Calculated properties

[r2SCAN+rVV10] a free-standing (110) film of 6 cation layers cut from tetragonal (P42/nmc) Hf0.5Zr0.5O2, indexed on a 3.6 × 3.6 × 5.2 Å cell, Hf and Zr in alternate planes, at +1.5% biaxial strain, bare, held to its symmetry (remark: not checked against measurements; keeps its phase only while its symmetry is held): average Bader charge on the cations of cation plane 1, counting inwards from the surface (mean of the two sides) = 2.61 e, average Bader charge on the cations of cation plane 2, counting inwards from the surface (mean of the two sides) = 2.67 e, average Bader charge on the cations of cation plane 3, counting inwards from the surface (mean of the two sides) = 2.67 e